{"compound": "O vacancy whose neighbors include 2 N in place of 2 O, near the interface of a-HfO₂ on a-In₂O₃", "system": "distance from interface 1 into the amorphous HfO₂: 0.0 Å", "method": "HSE06 hybrid DFT", "remark": "one site in one model; one charge is only metastable; involves a charge at which two N have bonded as N2 or its anion; includes a wider rearrangement of the stack; an unsure charge correction; its depth differs with its charge; this method missed its lab check", "transition level above valence band of amorphous In2O3 (+5/+4) [eV]": 2.40}